Task: estimate the r2SCAN+rVV10 result for the etch step (*NH)2(*O)Si(OH) + H2O(g) → (*NH)2Si(OH)2 + *OH (H2O breaking the Si-O back bond) on NH2/OH/NH-terminated a-Si2N2O (1.7, 3.4 and 3.4 groups/nm², respectively) (at the Si that starts bonded to O at 1.62, O at 1.66, N at 1.70 and N at 1.73 Å, whose 1.66 Å bond breaks, 1.18 nm² cell) (remark: its edge-sharing tetrahedra may be unusually reactive; one patch of a glass that a learned potential made; one site of one small amorphous model; the surface is metastable, as it has a lower form).
Answer: final-state length of the newly formed Si–O bond 1.62 angstrom and final-state length of the newly formed O–H bond 0.99 angstrom

Task: estimate the r2SCAN+rVV10 result for the reaction B-O-H* + SiCl4 → B-O-SiCl3* + HCl (next cycle's ligand exchange; following O-H* + BCl3 → O-BCl2* + HCl and then O-BCl2* + H2O → O-BCl(OH)* + HCl and then O-BCl(OH)* + H2O → O-B(OH)2* + HCl; the grafted B is bonded to one O of the surface) on α-cristobalite SiO2(101) with a single-silanol density of 4.9 nm⁻² (1.63 nm² cell).
Answer: final length of the Si-O bond formed in the reaction 1.60 angstrom

Task: estimate the r2SCAN+rVV10 result for the reaction SiH3(NiPr2) → SiH3* + NiPr2* (dissociative adsorption) on bare monoclinic HfO2(-111) (1.31 nm² cell).
Answer: final length of the Si-O bond formed in the reaction 1.65 angstrom and final length of the N-Hf bond formed in the reaction 2.16 angstrom

Q: What does r2SCAN+rVV10 give for the reaction SiH3(NiPr2) → SiH3* + NiPr2* (dissociative adsorption) on bare TiO2(110) (rutile) (1.15 nm² cell) (remark: sensitive to the slab's thickness)?
A: The Si–O distance for the bond formed in the reaction, in the product is 1.64 angstrom and the N–Ti distance for the bond formed in the reaction, in the product is 1.91 angstrom.

Q: What does r2SCAN+rVV10 give for the reaction O-H* + Si2Cl6 → O-Si(SiCl3)Cl2* + HCl (first ligand exchange; SiCl3 = trichlorosilyl) on hydroxylated rutile SnO2(110), with 4.7 terminal OH and 4.7 bridging OH per nm² (1.29 nm² cell) (remark: sensitive to the slab's thickness)?
A: The Si–O distance for the bond formed in the reaction, in the product is 1.58 angstrom.

Task: estimate the r2SCAN+rVV10 result for the reaction O-H* + SiH2(NEt2)2 → O-SiH2(NEt2)* + HNEt2 (first ligand exchange) on hydroxylated monoclinic ZrO2(-111), with 2.3 terminal OH, 2.3 bridging OH and 2.3 H2O per nm² (1.33 nm² cell).
Answer: Si–O distance for the bond formed in the reaction, in the product 1.61 angstrom

Q: What does r2SCAN+rVV10 give for the etch step (*GeH)(*Si)2Si(OH) + H2O(g) → (*Si)2Si(OH)2 + *GeH2 (H2O breaking the Si-Ge dimer bond) on Si0.5Ge0.5(100), with OH on each dimer's Si and H on its Ge, on alternate sides of the row (at a site where one Si atom starts bonded to O at 1.66, Si at 2.35, Si at 2.37, Ge at 2.47 Å, 1.22 nm² cell) (remark: one random arrangement of the alloy)?
A: The product-state length of the new Si-O bond is 1.65 angstrom and the product-state length of the new Ge-H bond is 1.53 angstrom.

Task: estimate the r2SCAN+rVV10 result for the reaction SiH2Cl2 → SiH2Cl* + Cl* (dissociative adsorption) on bare wurtzite ZnO(10-10) (1.34 nm² cell) (remark: the path is probably at a poor site).
Answer: final length of the Si-O bond formed in the reaction 1.64 angstrom and final length of the Cl-Zn bond formed in the reaction 2.29 angstrom